formula & case & method & remark & core-level Cl 2p3/2 binding-energy shift (relative to Cl bonded to Al in gaseous AlCl3) [eV] & initial-state part of the Cl 2p3/2 shift (relative to Cl bonded to Al in gaseous AlCl3) [eV] & final-state (screening) part of the Cl 2p3/2 shift (relative to Cl bonded to Al in gaseous AlCl3) [eV] \\
\hline
SiO$_{2}$(101) (α-cristobalite, 4.9 F nm⁻²) & Cl atom (bonded to Al; one of 3 alike) of intact adsorbed AlCl3, coverage 0.61 per nm² & r2SCAN ΔSCF on r2SCAN+rVV10 geometries & not checked against measurements & -1.29 & -0.65 & -0.64 \\